Within r2SCAN, Cu₃AsTe₄ (Pmn2₁, No. 31) is found to have a ΔEf of -0.05 eV atom⁻¹.
Within r2SCAN, LiAl₇O₂N₆ (P2/m, No. 10) is found to have a net magnetic moment μ of 0.00 Bohr magnetons per atom.
Within vdW-DF-cx, BaSrAs (R3̄m, No. 166) is found to have a ΔEf of -0.89 eV atom⁻¹.
Within r2SCAN, the (111) facet of In₃GaO₆ (Ia3̄, No. 206) is found to have a specific surface energy of 0.96 J/m².
The (111) facet of Ca₅Mg₄V₆O₂₄ (Fddd, No. 70) was studied in r2SCAN (remark: may be polar), where its specific surface energy equals 1.19 J/m².
Within r2SCAN, Nb₃Cr₃N (Fd3̄m, No. 227) is found to have a ΔEf of -0.34 eV atom⁻¹.
GaAsO₄ (Imma, No. 74) was studied in G0W0 with spin-orbit coupling, where its theoretical band-gap energy equals 4.42 eV.
Gd2Pd2O7 (Imma) was studied in r2SCAN, where its ΔEf equals -2.02 eV atom⁻¹.
Within HSE06, In₂O₃ (C2/m, No. 12) is found to have a theoretical smallest direct band-gap energy Eg,dir of 2.63 eV and a mass density of 7.01 g/cm³. Experiment gives In2O3 (Ia-3) an optical gap of 3.75 eV (direct, undoped) and a density of 7.2 g/cm³.
La₃Ru₂Cu (Pnma, No. 62) was studied in r2SCAN, where its mass density equals 8.18 g/cm³, its energy above the convex hull of competing phases equals 59 meV/atom, its cohesive energy equals 4.91 eV atom⁻¹ and its N(EF) equals 0.46 per eV per atom.
Li₂CuAlSiS₅ (P1, No. 1) was studied in HSE06, where its net magnetic moment μ equals 0.00 Bohr magnetons per atom.
Within HSE06, LiSbO₃ (R3̄, No. 148) is found to have a theoretical band-gap energy of 4.57 eV.